Simulation summary

## alpha-quartz O2Si, Zr_{Si}-S_{O} associate, total spin moment of 0 μB in the +2 charge state and 1 μB in the +1 charge state, with a metastable structure in the +2 charge state
HSE06 results
remark: it has rearranged away from the named sites
mass-weighted structural difference ΔQ = (Σ mi ΔR_i²)^½ between charge states +2 and +1: 7.41 amu^½ Å
ΔR_max between charge states +2 and +1: 0.69 Å

## CdSe(100) [F-43m], 18.4 Å thick slab, stepped cut, 6.13 × 6.13 Å surface cell
r²SCAN results
remark: may depend on the slab's thickness; may be a surface state
binding energy of the highest occupied state relative to the vacuum level: 5.79 eV

## 4H-CSi [P6_3mc], Al_{Si}-Al_{Si} associate, hh configuration (hexagonal Si site + hexagonal Si site), total magnetic moment 1 μB for q = -1 and 0 μB for q = -2
r²SCAN results
remark: the pair isn't bound at some charges; this method missed its lab check
trap level Et − Ev (-/2-): 0.60 eV
trap depth Ec − Et (-/2-): 2.01 eV

## bulk AlAs (F-43m) in which 3.12% of the arsenic sites are occupied by carbon (impurity density 6.8×10²⁰ cm⁻³), without spin-orbit coupling, periodic arrangement of neutral dopant atoms, undoped bulk r2SCAN cell dimensions
HSE06 on r2SCAN geometries results
remark: not checked against measurements
energy difference between the valence band edge and the Fermi level (Ev − EF): 0.138 eV
energy difference between the conduction band edge and the Fermi level (Ec − EF): 2.170 eV

## amorphous InGaZnO4 with 6.9 OH per nm², band of the rock of CH3 bonded to Si (the 2nd highest in wavenumber of 3 such; one mode per cell) at the reacting site before the step O-H* + O-SiMe2(NMe2)* → (O)2SiMe2* + HNMe2 (earlier: SiMe2(NMe2)2 binds at O-H and loses NMe2 as HNMe2), 1.2 nm² cell
GGA-PBEsol results
remark: not checked against measurements; one small patch, and a learned potential made the glass; rough, from few k-points
in-plane IR intensity per cell (x + y): 3.3 km/mol

## pristine copper (111) substrate, C atom (bonded to 3 H and N; one of 4 alike) of intact adsorbed W(NtBu)2(NMe2)2, surface coverage 0.67 nm⁻²
r2SCAN on r2SCAN+rVV10 geometries results
ground-state Bader charge of C: 0.28 e
QTAIM charge of C in the presence of the core hole, including the hole's charge: -0.80 e
Bader electron gain ΔN of the adsorbate in response to core ionization (overestimates the transferred charge): 0.53

## intermediate of the gas-phase ligand exchange Sc(N(CH3)2)3 + Zn(C2H5)2 → Sc(N(CH3)2)2(C2H5) + Zn(N(CH3)2)(C2H5), spin multiplicity 1, containing both the breaking and the forming bonds
r2SCAN-D4//ωB97X-D3(BJ) results
remark: not checked against measurements
H − H(separated reactants) at 298 K: -118.8 kJ mol⁻¹

## substitutional Ru at the Mo site 4.6 Å below the Mo/Si-terminated (110) surface of tetragonal MoSi2
rev-vdW-DF2 results
remark: this method missed its lab check on pure metals
E_sub (Ru replacing Mo, solid Ru and Mo as references): 0.37 eV